Calculated properties

Crystal & Space group & Case & Method & Remark & Result \\
\hline
Zn-Si co-doped wurtzite GaN with 8.33% Zn and 8.33% Si on the cation sites & - & (0001) film under 0% biaxial strain, one quasirandom Ga₄₀Zn₄Si₄N₄₈ supercell, lowest of the unconstrained polarization-reversal paths found, 48 f.u. reversed & HSE06 on r2SCAN+rVV10 geometries & - & computed bandgap (at the transition state) 2.9 eV \\
amorphous-phase InGaZnO₄ & - & reaction Zn-O + NH3 → Zn-NH2 + H-O of one molecule with one Zn-O bond, one 1.97 Å bond taken as typical, Zn (attacked, 5 O neighbours) and O (leaving, 1 Ga, 1 Zn and 1 In neighbours at 99° and 126° to the bond) & PBE0-D3(BJ) on r2SCAN+rVV10 geometries & the same calculation in r2SCAN+rVV10 missed its lab check on reaction energies; a learned potential made the glass; other bonds change too; the search is unsure in glasses with a metal; the attacked bond doesn't fully break & energy change on reaction, starting from the free gas and the gas-free glass (negative when favoured) 1.37 eV \\
Te-doped BAs (F-43m, 6.25% of As sites substituted, 2.3×10²¹ cm⁻³) & - & periodic neutral impurities, r2SCAN lattice of the undoped host, spin-orbit coupling neglected & r2SCAN & not checked against measurements & penetration of the Fermi level into the conduction band of the impurity-free host with as many electrons in a uniform positive background 0.442 eV \\
pristine (10-10) surface of wurtzite ZnO & - & ordered monolayer of the phosphonic acid C11H23O3P (R-PO(OH)2 → RPO3H* + H*, R = undec-10-enyl, H* on a surface anion), 3.98 molecules/nm², 2 per cell & r2SCAN+rVV10 on rev-vdW-DF2 geometries & this kind of calculation missed its lab check; such changes were mostly too negative; a proton has passed between the heads, so the equation gives their average form & vacuum level shift ΔE_vac on coating, excluding band bending 0.21 eV \\
amorphous-phase Hf₂Si₂O₅N₂ & - & reaction Si-N + H2 → Si-H + H-N of one molecule with one Si-N bond, avg. over 3 typical bond sites & rev-vdW-DF2 on r2SCAN+rVV10 geometries & barely checked against measurements; a learned potential made the glass; probably about 0.2 eV too low, to judge by coupled cluster on molecules; the search is unsure in glasses with a metal; many such bonds gave no path; at some sites the attacked bond doesn't fully break; at some sites a higher saddle may lie on the way & TS energy (relative to the isolated molecule and bare glass) 2.58 eV; energy barrier relative to the most stable pre-reaction complex at the bond 2.42 eV \\
Ni_W–V_S complex in free-standing monolayer 2H-WS₂ & - & - & HSE06 & such sites, shapes and spins missed their lab check & total spin magnetisation (q = +1) 1 μB; shortest Ni–S interatomic distance at charge +1 2.21 Å; Bader charge of the Ni atom in charge state +1 0.50 e; total spin magnetisation (q = 0) 0.0 μB; shortest Ni–S interatomic distance at charge 0 2.21 Å; Bader charge of the Ni atom in charge state 0 0.51 e \\
interstitial H in amorphous Ga-Zn oxide (Ga:Zn = 1:2) & - & 156-atom sample no. 1 & DD-PBE0 + transition-state theory with r2SCAN prefactors & a learned potential made the glass; the activation energy is too high, to judge by measurements & log D (base 10, D in cm²/s) for the +1 charge state at 100 °C -16.9; log D (base 10, D in cm²/s) for the +1 charge state at 200 °C -13.7; log D (base 10, D in cm²/s) for the +1 charge state at 300 °C -11.6; log D (base 10, D in cm²/s) for the +1 charge state at 400 °C -10.2 \\
alpha-quartz SiO2 & P3221 & P on Si's site next to Sn on Si's site, charge 0, C1 symmetry, atom: the defect's P, with 4 O as neighbours & RPBE at r2SCAN's lattice & - & Einstein frequency along the stiffest axis (all other atoms fixed) 785 cm-1 \\